* IrAl₃ [P6₃/mmc, No. 194], substitutional In impurity at the Al site (3-fold site), x_In = 1.85%: MS-PBEl (remark: doubtful: the cells may differ in a second way, such as a distortion that only some of them made, so their differences needn't come from the stated change) density of states within about 0.4 eV of the Fermi level 0.205 states/eV per atom
* Y₃Si₄ [Cmcm, No. 63]: PBEsol density of states within about 0.4 eV of the Fermi level 0.383 states/eV per atom, shear modulus (Hill average) 59.71 GPa, Young's modulus (Hill average) 144.9 GPa, Poisson's ratio (Hill average) 0.214
* CaMg₈Pd₄ [C2/m, No. 12]: r2SCAN density of states within about 0.4 eV of the Fermi level 0.412 states/eV per atom
* Sr₂NiPt₅Ga₈ [Imma, No. 74], distant dopant pair: GAM density of states within about 0.4 eV of the Fermi level 0.416 states/eV per atom
* Mg4Sc5Al [P4/mmm], neutral Sc-on-Al antisite, 40-atom cell: r2SCAN density of states within about 0.4 eV of the Fermi level 0.987 states/eV per atom
* Ba2FeTaO6 [P4/mmm], neutral O vacancy (next to 1 Fe and 1 Ta), 30-atom cell: r2SCAN (remark: not the ground state; doubtful: the run may have ended in a false, metastable or unconverged electronic or spin state) density of states within about 0.4 eV of the Fermi level 0.157 states/eV per atom, spin polarisation near the Fermi level -52.28 %, net spin moment of the cell 12.37 μB, largest spin moment on one atom 3.716 μB
* K₈Na₃Tl₁₃ [R3̄m, No. 166], neutral antisite Na on the Tl sublattice (next to 5 K, 1 Na and 6 Tl), 24 atoms per supercell: PBEsol density of states within about 0.4 eV of the Fermi level 0.424 states/eV per atom
* Sr₃NbAl₂O₉ [P3̄m1, No. 164], neutral antisite Sr on the Al sublattice, 45 atoms per supercell: HSE06 density of states within about 0.4 eV of the Fermi level 0.253 states/eV per atom
* L12 Fe₃Ni: r2SCAN density of states within about 0.4 eV of the Fermi level 0.913 states/eV per atom, spin polarisation near the Fermi level -72.33 %, largest spin moment on one atom 2.882 μB
* Sc₂Rh₄TlAl [P4/mmm, No. 123]: BEEF-vdW density of states within about 0.4 eV of the Fermi level 0.331 states/eV per atom
* Ta₂Si [Pnma, No. 62]: HSE12s density of states within about 0.4 eV of the Fermi level 0.294 states/eV per atom
* CaPd2Zn2 [P4/mbm], In substituting for Pd, 1 in 12: HSE06 density of states within about 0.4 eV of the Fermi level 0.298 states/eV per atom
* Sc₆ZnSb₂ [P6̄2m, No. 189]: PBEsol density of states within about 0.4 eV of the Fermi level 1.309 states/eV per atom
* ZrNi₄In [F4̄3m, No. 216], substitutional Sn impurity at the In site, x_Sn = 25%: SCAN density of states within about 0.4 eV of the Fermi level 0.798 states/eV per atom
* ScZr₅Zn₄ [P4/mmm, No. 123]: PBEsol density of states within about 0.4 eV of the Fermi level 0.810 states/eV per atom
* Sr₂TiPd₃As₄ [P4̄m2, No. 115], substitutional Ba impurity at the Sr site, x_Ba = 10%: r2SCAN density of states within about 0.4 eV of the Fermi level 0.435 states/eV per atom
* Y3Pt2AuZn3 [P31m]: r²SCAN-L density of states within about 0.4 eV of the Fermi level 0.652 states/eV per atom
* Hf₄SiN₃ [P6₃/mmc, No. 194]: r2SCAN density of states within about 0.4 eV of the Fermi level 0.355 states/eV per atom
* CaY₆Se₈ [Fm3̄m, No. 225]: TASK density of states within about 0.4 eV of the Fermi level 0.231 states/eV per atom
* La₅Cu₂Bi [I4/mcm, No. 140], substitutional Ba impurity at the La site (12-fold site), substituted fraction x = 1/20: HSE06 (remark: doubtful: the cells may differ in a second way, such as a distortion that only some of them made, so their differences needn't come from the stated change) density of states within about 0.4 eV of the Fermi level 0.854 states/eV per atom
* Mo3ReS4Se4 [P3m1]: r²SCAN+D3(BJ) density of states within about 0.4 eV of the Fermi level 0.332 states/eV per atom
* L12 MnNi3 [Pm-3m], Sn substituting for Mn, 25% Sn: r2SCAN density of states within about 0.4 eV of the Fermi level 0.598 states/eV per atom, spin polarisation near the Fermi level -33.60 %, net spin moment of the cell 17.49 μB, largest spin moment on one atom 3.630 μB
* HfZrTi₃N₅ [I4mm, No. 107], substitutional C impurity at the N site (next to 1 Hf, 4 Ti and 1 Zr), x_C = 4%: r2SCAN density of states within about 0.4 eV of the Fermi level 0.396 states/eV per atom
* rock-salt TaC [Fm3̄m, No. 225], substitutional Pd impurity at the Ta site, substituted fraction x = 1/16: optB86b-vdW density of states within about 0.4 eV of the Fermi level 0.382 states/eV per atom
* Y₂Pd₆PS₇ [Cm, No. 8], small pair separation: PBEsol density of states within about 0.4 eV of the Fermi level 0.258 states/eV per atom
* V₁₅Pt [Pm3̄m, No. 221]: PBEsol density of states within about 0.4 eV of the Fermi level 1.327 states/eV per atom
* RuCoGaSi [F4̄3m, No. 216], neutral antisite Ga on the Co sublattice, 32 atoms per supercell: r2SCAN density of states within about 0.4 eV of the Fermi level 0.487 states/eV per atom
* Ti₃Co₄Zn [R3̄m, No. 166], substitutional Nb impurity at the Ti site (14-fold site), substituted fraction x = 1/12: r²SCAN+rVV10 density of states within about 0.4 eV of the Fermi level 0.410 states/eV per atom, spin polarisation near the Fermi level 63.32 %, net spin moment of the cell 9.047 μB, largest spin moment on one atom 1.203 μB
* CuPd₆AuSn₄ [P3̄m1, No. 164]: HSE06 density of states within about 0.4 eV of the Fermi level 0.272 states/eV per atom
* Hf₂TaSSe₅, substitutional Bi impurity at the Ta site in a sheet, substituted fraction x = 1/5: BEEF-vdW density of states within about 0.4 eV of the Fermi level 0.246 states/eV per atom
* NbSiC₂ [Pmn2₁, No. 31]: HSE06 density of states within about 0.4 eV of the Fermi level 0.310 states/eV per atom
* ZrPtAl [P6̄2c, No. 190]: r²SCAN+SOC density of states within about 0.4 eV of the Fermi level 0.427 states/eV per atom